Relaxed structures from a DFT study of Ni(PF3)4 adsorbed on Al-terminated NiAl(100)

They can include metastable forms and reference structures, such as a clean host or a free molecule. Learned potentials proposed many of the starting structures, and made any amorphous part.

A slab (Al72F12Ni55P4), relaxed in rev-vdW-DF2 with the first 72 atoms held:
143
Lattice="12.2214 0 0 0 12.2214 0 0 0 30" pbc="T T F"
Al 2.037 0 6
Al 6.111 0 6
Al 10.184 0 6
Al 0 2.037 6
Al 4.074 2.037 6
Al 8.148 2.037 6
Al 2.037 4.074 6
Al 6.111 4.074 6
Al 10.184 4.074 6
Al 0 6.111 6
Al 4.074 6.111 6
Al 8.148 6.111 6
Al 2.037 8.148 6
Al 6.111 8.148 6
Al 10.184 8.148 6
Al 0 10.184 6
Al 4.074 10.184 6
Al 8.148 10.184 6
Ni 0 0 7.44
Ni 4.074 0 7.44
Ni 8.148 0 7.44
Ni 2.037 2.037 7.44
Ni 6.111 2.037 7.44
Ni 10.184 2.037 7.44
Ni 0 4.074 7.44
Ni 4.074 4.074 7.44
Ni 8.148 4.074 7.44
Ni 2.037 6.111 7.44
Ni 6.111 6.111 7.44
Ni 10.184 6.111 7.44
Ni 0 8.148 7.44
Ni 4.074 8.148 7.44
Ni 8.148 8.148 7.44
Ni 2.037 10.184 7.44
Ni 6.111 10.184 7.44
Ni 10.184 10.184 7.44
Al 2.037 0 8.881
Al 6.111 0 8.881
Al 10.184 0 8.881
Al 0 2.037 8.881
Al 4.074 2.037 8.881
Al 8.148 2.037 8.881
Al 2.037 4.074 8.881
Al 6.111 4.074 8.881
Al 10.184 4.074 8.881
Al 0 6.111 8.881
Al 4.074 6.111 8.881
Al 8.148 6.111 8.881
Al 2.037 8.148 8.881
Al 6.111 8.148 8.881
Al 10.184 8.148 8.881
Al 0 10.184 8.881
Al 4.074 10.184 8.881
Al 8.148 10.184 8.881
Ni 0 0 10.321
Ni 4.074 0 10.321
Ni 8.148 0 10.321
Ni 2.037 2.037 10.321
Ni 6.111 2.037 10.321
Ni 10.184 2.037 10.321
Ni 0 4.074 10.321
Ni 4.074 4.074 10.321
Ni 8.148 4.074 10.321
Ni 2.037 6.111 10.321
Ni 6.111 6.111 10.321
Ni 10.184 6.111 10.321
Ni 0 8.148 10.321
Ni 4.074 8.148 10.321
Ni 8.148 8.148 10.321
Ni 2.037 10.184 10.321
Ni 6.111 10.184 10.321
Ni 10.184 10.184 10.321
Al 8.133 2.04 11.743
Al 2.058 0.001 11.775
Al 6.118 0.004 11.794
Al 0.014 2.044 11.756
Al 4.058 2.021 11.778
Al 2.01 4.043 11.784
Al 6.087 4.082 11.762
Al 10.194 4.106 11.774
Al 4.078 6.114 11.761
Al 8.148 6.149 11.777
Al 12.205 6.105 11.784
Al 2.031 8.126 11.773
Al 6.12 8.15 11.786
Al 10.184 8.168 11.815
Al 4.096 10.175 11.774
Al 8.171 10.186 11.813
Al 12.21 10.161 11.782
Al 10.191 12.203 11.763
Ni 8.103 4.088 13.115
Ni 0.002 0.012 13.16
Ni 8.189 0.047 13.23
Ni 10.2 2.044 13.164
Ni 4.051 4.052 13.178
Ni 2.039 6.076 13.166
Ni 2.073 10.134 13.152
Ni 4.092 0.012 13.293
Ni 6.096 2.061 13.303
Ni 6.071 6.146 13.306
Ni 10.199 6.175 13.317
Ni 4.09 8.101 13.336
Ni 6.137 10.187 13.251
Ni 1.989 2.002 13.366
Ni 12.198 3.999 13.354
Ni 12.185 8.139 13.358
Ni 8.169 8.181 13.381
Ni 10.215 10.196 13.423
Al 10.22 0.062 14.647
Al 4.052 2.064 14.62
Al 8.181 2.109 14.558
Al 6.098 4.095 14.627
Al 10.101 4.089 14.594
Al 4.007 6.031 14.608
Al 0.049 6.061 14.6
Al 8.136 6.051 14.568
Al 2.034 8.122 14.618
Al 0.099 10.232 14.607
Al 4.08 10.184 14.603
Al 2.042 12.133 14.61
Al 6.114 0.038 14.663
Al 12.163 1.964 14.65
Al 2.047 4.076 14.652
Al 6.125 8.178 14.653
Al 8.148 10.251 14.709
Al 10.181 8.156 14.8
F 11.214 1.035 15.979
F 10.177 8.105 16.494
F 6.139 7.788 16.554
P 7.095 11.297 16.595
F 8.224 0.179 17.175
F 4.184 0.87 17.928
F 4.141 7.888 17.927
P 5.579 8.534 18.086
F 2.864 11.128 18.237
Ni 5.995 10.492 18.337
P 4.296 11.675 18.644
F 6.238 7.354 18.9
F 8.887 10.317 19.639
P 7.395 10.758 19.879
F 3.927 12.164 20.102
F 7.666 12.22 20.405
F 7.179 10.052 21.276

A slab (Al72F12Ni55P4), relaxed in rev-vdW-DF2 with the first 72 atoms held:
143
Lattice="12.2214 0 0 0 12.2214 0 0 0 30" pbc="T T F"
Al 2.037 0 6
Al 6.111 0 6
Al 10.184 0 6
Al 0 2.037 6
Al 4.074 2.037 6
Al 8.148 2.037 6
Al 2.037 4.074 6
Al 6.111 4.074 6
Al 10.184 4.074 6
Al 0 6.111 6
Al 4.074 6.111 6
Al 8.148 6.111 6
Al 2.037 8.148 6
Al 6.111 8.148 6
Al 10.184 8.148 6
Al 0 10.184 6
Al 4.074 10.184 6
Al 8.148 10.184 6
Ni 0 0 7.44
Ni 4.074 0 7.44
Ni 8.148 0 7.44
Ni 2.037 2.037 7.44
Ni 6.111 2.037 7.44
Ni 10.184 2.037 7.44
Ni 0 4.074 7.44
Ni 4.074 4.074 7.44
Ni 8.148 4.074 7.44
Ni 2.037 6.111 7.44
Ni 6.111 6.111 7.44
Ni 10.184 6.111 7.44
Ni 0 8.148 7.44
Ni 4.074 8.148 7.44
Ni 8.148 8.148 7.44
Ni 2.037 10.184 7.44
Ni 6.111 10.184 7.44
Ni 10.184 10.184 7.44
Al 2.037 0 8.881
Al 6.111 0 8.881
Al 10.184 0 8.881
Al 0 2.037 8.881
Al 4.074 2.037 8.881
Al 8.148 2.037 8.881
Al 2.037 4.074 8.881
Al 6.111 4.074 8.881
Al 10.184 4.074 8.881
Al 0 6.111 8.881
Al 4.074 6.111 8.881
Al 8.148 6.111 8.881
Al 2.037 8.148 8.881
Al 6.111 8.148 8.881
Al 10.184 8.148 8.881
Al 0 10.184 8.881
Al 4.074 10.184 8.881
Al 8.148 10.184 8.881
Ni 0 0 10.321
Ni 4.074 0 10.321
Ni 8.148 0 10.321
Ni 2.037 2.037 10.321
Ni 6.111 2.037 10.321
Ni 10.184 2.037 10.321
Ni 0 4.074 10.321
Ni 4.074 4.074 10.321
Ni 8.148 4.074 10.321
Ni 2.037 6.111 10.321
Ni 6.111 6.111 10.321
Ni 10.184 6.111 10.321
Ni 0 8.148 10.321
Ni 4.074 8.148 10.321
Ni 8.148 8.148 10.321
Ni 2.037 10.184 10.321
Ni 6.111 10.184 10.321
Ni 10.184 10.184 10.321
Al 2.038 0.002 11.779
Al 0.004 2.036 11.781
Al 4.072 2.037 11.788
Al 8.148 2.037 11.778
Al 2.035 4.073 11.779
Al 6.114 4.076 11.778
Al 10.184 4.074 11.781
Al 0.001 6.109 11.781
Al 4.075 6.114 11.777
Al 8.146 6.109 11.781
Al 2.035 8.147 11.779
Al 6.111 8.146 11.781
Al 10.185 8.148 11.78
Al 4.074 10.191 11.781
Al 8.147 10.185 11.78
Al 12.22 10.182 11.78
Al 6.11 12.219 11.777
Al 10.184 12.22 11.78
Ni 6.113 2.035 13.245
Ni 10.186 2.037 13.248
Ni 4.073 4.082 13.241
Ni 4.072 8.156 13.244
Ni 4.072 0.01 13.278
Ni 2.041 2.037 13.275
Ni 0 4.071 13.266
Ni 8.147 4.074 13.275
Ni 2.036 6.112 13.266
Ni 6.115 6.108 13.28
Ni 10.187 6.111 13.251
Ni -0.001 8.143 13.264
Ni 8.147 8.147 13.252
Ni 2.033 10.183 13.254
Ni 6.11 10.182 13.264
Ni 10.183 10.184 13.263
Ni 8.15 12.218 13.266
Ni 12.219 12.215 13.256
Al 6.11 0.003 14.621
Al 10.187 0.002 14.644
Al 8.153 2.034 14.63
Al 12.214 2.03 14.635
Al 2.045 4.073 14.633
Al 6.1 4.06 14.631
Al 10.187 4.073 14.643
Al 4.072 6.122 14.624
Al 8.157 6.116 14.642
Al 12.219 6.108 14.643
Al 10.181 8.144 14.641
Al 2.04 8.152 14.642
Al 6.109 8.151 14.644
Al -0.001 10.181 14.641
Al 4.069 10.18 14.639
Al 8.147 10.178 14.642
Al 2.034 12.217 14.627
Al 4.085 2.056 14.675
F 2.394 0.345 18.095
F 7.077 1.81 18.146
F 1.482 2.554 18.115
F 5.841 4.777 18.11
F 3.475 5.103 18.096
F 5.606 12.15 18.074
P 5.887 1.192 18.981
P 2.455 1.656 18.976
P 4.577 4.391 18.976
Ni 4.304 2.412 19.614
F 6.756 0.469 20.086
F 1.413 1.215 20.081
F 4.726 5.514 20.078
P 4.298 2.413 21.715
F 4.139 1.046 22.484
F 5.56 2.962 22.488
F 3.19 3.234 22.481

A slab (Al72F12Ni55P4), relaxed in rev-vdW-DF2 with the first 72 atoms held:
143
Lattice="12.2214 0 0 0 12.2214 0 0 0 30" pbc="T T F"
Al 2.037 0 6
Al 6.111 0 6
Al 10.184 0 6
Al 0 2.037 6
Al 4.074 2.037 6
Al 8.148 2.037 6
Al 2.037 4.074 6
Al 6.111 4.074 6
Al 10.184 4.074 6
Al 0 6.111 6
Al 4.074 6.111 6
Al 8.148 6.111 6
Al 2.037 8.148 6
Al 6.111 8.148 6
Al 10.184 8.148 6
Al 0 10.184 6
Al 4.074 10.184 6
Al 8.148 10.184 6
Ni 0 0 7.44
Ni 4.074 0 7.44
Ni 8.148 0 7.44
Ni 2.037 2.037 7.44
Ni 6.111 2.037 7.44
Ni 10.184 2.037 7.44
Ni 0 4.074 7.44
Ni 4.074 4.074 7.44
Ni 8.148 4.074 7.44
Ni 2.037 6.111 7.44
Ni 6.111 6.111 7.44
Ni 10.184 6.111 7.44
Ni 0 8.148 7.44
Ni 4.074 8.148 7.44
Ni 8.148 8.148 7.44
Ni 2.037 10.184 7.44
Ni 6.111 10.184 7.44
Ni 10.184 10.184 7.44
Al 2.037 0 8.881
Al 6.111 0 8.881
Al 10.184 0 8.881
Al 0 2.037 8.881
Al 4.074 2.037 8.881
Al 8.148 2.037 8.881
Al 2.037 4.074 8.881
Al 6.111 4.074 8.881
Al 10.184 4.074 8.881
Al 0 6.111 8.881
Al 4.074 6.111 8.881
Al 8.148 6.111 8.881
Al 2.037 8.148 8.881
Al 6.111 8.148 8.881
Al 10.184 8.148 8.881
Al 0 10.184 8.881
Al 4.074 10.184 8.881
Al 8.148 10.184 8.881
Ni 0 0 10.321
Ni 4.074 0 10.321
Ni 8.148 0 10.321
Ni 2.037 2.037 10.321
Ni 6.111 2.037 10.321
Ni 10.184 2.037 10.321
Ni 0 4.074 10.321
Ni 4.074 4.074 10.321
Ni 8.148 4.074 10.321
Ni 2.037 6.111 10.321
Ni 6.111 6.111 10.321
Ni 10.184 6.111 10.321
Ni 0 8.148 10.321
Ni 4.074 8.148 10.321
Ni 8.148 8.148 10.321
Ni 2.037 10.184 10.321
Ni 6.111 10.184 10.321
Ni 10.184 10.184 10.321
Al 4.088 10.188 11.743
Al 2.027 0.033 11.774
Al 6.135 0.009 11.762
Al 0.016 2.031 11.785
Al 8.143 2.041 11.761
Al 4.073 2.076 11.777
Al 2.038 4.095 11.815
Al 6.102 4.076 11.786
Al 10.19 4.052 11.773
Al 0.012 6.087 11.782
Al 4.05 6.113 11.813
Al 8.125 6.102 11.774
Al 2.031 8.129 11.763
Al 10.163 8.148 11.775
Al 6.104 8.152 11.794
Al 8.164 10.169 11.778
Al 12.207 10.192 11.756
Al 10.211 12.19 11.784
Ni 4.119 0.015 13.115
Ni 10.182 2.003 13.166
Ni 10.148 6.06 13.151
Ni 4.032 8.195 13.23
Ni 12.22 8.16 13.16
Ni 2.022 10.192 13.164
Ni 8.171 12.2 13.178
Ni 2.023 2.101 13.317
Ni 6.151 2.072 13.306
Ni 8.131 4.028 13.336
Ni 6.085 6.113 13.25
Ni 8.129 8.16 13.293
Ni 6.125 10.209 13.303
Ni 0.036 4.066 13.359
Ni 4.052 4.107 13.382
Ni 2.006 6.122 13.423
Ni 10.232 10.149 13.366
Ni 0.023 12.147 13.354
Al 2.121 0.015 14.594
Al 6.123 0.021 14.627
Al 4.085 1.978 14.569
Al 8.215 1.957 14.608
Al 12.173 1.987 14.6
Al 10.188 4.049 14.619
Al 8.142 6.11 14.603
Al 12.123 6.158 14.607
Al 10.179 8.059 14.61
Al 2.002 8.209 14.646
Al 8.17 10.212 14.62
Al 4.04 10.257 14.557
Al 10.174 0.002 14.652
Al 6.097 4.105 14.653
Al 4.073 6.178 14.709
Al 6.107 8.186 14.662
Al 0.059 10.111 14.65
Al 2.041 4.082 14.8
F 1.008 9.182 15.979
F 2.045 4.032 16.494
F 6.083 3.718 16.555
P 5.124 7.226 16.594
F 3.994 8.33 17.17
F 8.075 3.818 17.936
F 8.047 9.015 17.923
P 6.637 4.466 18.089
F 9.357 7.048 18.243
Ni 6.224 6.424 18.337
P 7.926 7.602 18.644
F 5.974 3.286 18.902
F 3.331 6.263 19.641
P 4.825 6.698 19.88
F 8.293 8.096 20.101
F 4.562 8.162 20.403
F 5.039 5.994 21.278

A slab (Al72F12Ni55P4), relaxed in rev-vdW-DF2 with the first 72 atoms held:
143
Lattice="12.2214 0 0 0 12.2214 0 0 0 30" pbc="T T F"
Al 2.037 0 6
Al 6.111 0 6
Al 10.184 0 6
Al 0 2.037 6
Al 4.074 2.037 6
Al 8.148 2.037 6
Al 2.037 4.074 6
Al 6.111 4.074 6
Al 10.184 4.074 6
Al 0 6.111 6
Al 4.074 6.111 6
Al 8.148 6.111 6
Al 2.037 8.148 6
Al 6.111 8.148 6
Al 10.184 8.148 6
Al 0 10.184 6
Al 4.074 10.184 6
Al 8.148 10.184 6
Ni 0 0 7.44
Ni 4.074 0 7.44
Ni 8.148 0 7.44
Ni 2.037 2.037 7.44
Ni 6.111 2.037 7.44
Ni 10.184 2.037 7.44
Ni 0 4.074 7.44
Ni 4.074 4.074 7.44
Ni 8.148 4.074 7.44
Ni 2.037 6.111 7.44
Ni 6.111 6.111 7.44
Ni 10.184 6.111 7.44
Ni 0 8.148 7.44
Ni 4.074 8.148 7.44
Ni 8.148 8.148 7.44
Ni 2.037 10.184 7.44
Ni 6.111 10.184 7.44
Ni 10.184 10.184 7.44
Al 2.037 0 8.881
Al 6.111 0 8.881
Al 10.184 0 8.881
Al 0 2.037 8.881
Al 4.074 2.037 8.881
Al 8.148 2.037 8.881
Al 2.037 4.074 8.881
Al 6.111 4.074 8.881
Al 10.184 4.074 8.881
Al 0 6.111 8.881
Al 4.074 6.111 8.881
Al 8.148 6.111 8.881
Al 2.037 8.148 8.881
Al 6.111 8.148 8.881
Al 10.184 8.148 8.881
Al 0 10.184 8.881
Al 4.074 10.184 8.881
Al 8.148 10.184 8.881
Ni 0 0 10.321
Ni 4.074 0 10.321
Ni 8.148 0 10.321
Ni 2.037 2.037 10.321
Ni 6.111 2.037 10.321
Ni 10.184 2.037 10.321
Ni 0 4.074 10.321
Ni 4.074 4.074 10.321
Ni 8.148 4.074 10.321
Ni 2.037 6.111 10.321
Ni 6.111 6.111 10.321
Ni 10.184 6.111 10.321
Ni 0 8.148 10.321
Ni 4.074 8.148 10.321
Ni 8.148 8.148 10.321
Ni 2.037 10.184 10.321
Ni 6.111 10.184 10.321
Ni 10.184 10.184 10.321
Al 6.116 0.002 11.783
Al 10.179 -0.001 11.783
Al 0.001 2.036 11.78
Al 4.075 2.045 11.777
Al 8.142 2.031 11.782
Al 2.038 4.073 11.78
Al 6.109 4.067 11.783
Al 10.187 4.077 11.779
Al 4.075 6.115 11.783
Al 8.151 6.111 11.779
Al 12.218 6.109 11.779
Al 6.109 8.144 11.778
Al 10.185 8.145 11.779
Al 2.043 8.153 11.782
Al 0.007 10.187 11.783
Al 4.071 10.178 11.782
Al 8.151 10.187 11.778
Al 2.027 12.22 11.777
Ni 4.065 0.006 13.2
Ni 10.181 2.039 13.238
Ni 8.152 4.073 13.241
Ni 2.035 6.112 13.238
Ni 6.111 6.103 13.246
Ni 0.003 8.145 13.242
Ni 6.118 10.177 13.239
Ni 10.191 10.185 13.247
Ni 8.134 0.001 13.299
Ni 12.215 0 13.27
Ni 2.03 2.042 13.269
Ni 6.109 2.027 13.295
Ni 0.001 4.075 13.263
Ni 4.076 4.077 13.271
Ni 10.185 6.111 13.282
Ni 8.155 8.142 13.261
Ni 4.075 8.158 13.299
Ni 2.046 10.184 13.294
Al 2.045 0.007 14.623
Al 10.184 0.003 14.644
Al 4.066 2.025 14.626
Al 8.158 2.048 14.639
Al 12.208 2.039 14.641
Al 2.036 4.085 14.641
Al 6.12 4.08 14.643
Al 10.181 4.065 14.641
Al 0.01 6.115 14.641
Al 4.072 6.109 14.644
Al 8.142 6.102 14.642
Al 2.027 8.136 14.641
Al 6.122 8.14 14.623
Al 10.195 8.155 14.642
Al 8.154 10.175 14.623
Al 12.215 10.177 14.643
Al 4.097 10.217 14.65
Al 6.074 12.198 14.656
F 6.911 1.29 18.142
F 4.621 1.973 18.128
F 5.888 8.734 18.087
F 7.633 10.366 18.09
F 2.273 11.978 18.113
F 2.799 9.648 18.153
P 5.602 1.095 19.004
P 6.387 9.947 18.969
P 3.078 10.95 19.003
Ni 5.028 11.399 19.63
F 5.917 2.176 20.114
F 7.17 9.108 20.056
F 1.974 10.72 20.111
P 5.045 11.379 21.731
F 4.125 0.167 22.518
F 4.635 10.059 22.49
F 6.397 11.665 22.492
